First-principles data

## Al₄Au₃PtSr₂ (space group P4̄m2)
r2SCAN results
unscreened plasma energy of free electrons: 4.89 eV
least unscreened plasma energy over polarisations: 3.45 eV
lowest plasmon: 12.19 eV
plasmonic quality −ε1/ε2 at 633 nm: 0.73
sunlight absorbed by an opaque piece: 30 %
daylight through a 10 nm film: 29 %

## TiCuAl2 (space group P4/mmm)
r2SCAN results
unscreened plasma energy of free electrons: 4.69 eV
least unscreened plasma energy over polarisations: 4.40 eV
lowest plasmon: 16.96 eV
sunlight absorbed by an opaque piece: 47 %
daylight through a 10 nm film: 27 %
width of hyperbolic range: 0.00 eV

## MgSn (space group Amm2)
r2SCAN results
unscreened plasma energy of free electrons: 7.71 eV
least unscreened plasma energy over polarisations: 6.89 eV
lowest plasmon: 12.84 eV
plasmonic quality −ε1/ε2 at 633 nm: 1.6
sunlight absorbed by an opaque piece: 18 %
daylight through a 10 nm film: 19 %

## PtFe₃ (space group I4/mmm)
r2SCAN results
unscreened plasma energy of free electrons: 6.29 eV
least unscreened plasma energy over polarisations: 6.19 eV
plasmonic quality −ε1/ε2 at 633 nm: 0.30
sunlight absorbed by an opaque piece: 34 %
daylight through a 10 nm film: 21 %
width of hyperbolic range: 0.00 eV